Computed values

Ge(110) surface with all other sites capped by H, band of the Ge-H stretch of GeH bonded to three Ge (2 modes per cell) at the reacting site after the step SiH2Cl2(g) → SiHCl2* + H* (at two bonded surface atoms (bare Ge and bare Ge)), cell area 1.4 nm² by r2SCAN+rVV10 (remark: the product may have lower forms) -> mean bond distance of the stretching bonds 1.541 Å, axial component of the bond's Cartesian interatomic force constant 15.0 eV/Å²
diamond cubic elemental silicon (Fd-3m), (In_Si–B_Si) defect complex, M_tot = 1 μ_B at q = -1, M_tot = 0 μ_B at q = -2 by DD-r2SCAN (remark: the pair isn't bound at some charges) -> double acceptor level (-/2-) above Ev 0.64 eV, double acceptor level (-/2-) below Ec 0.51 eV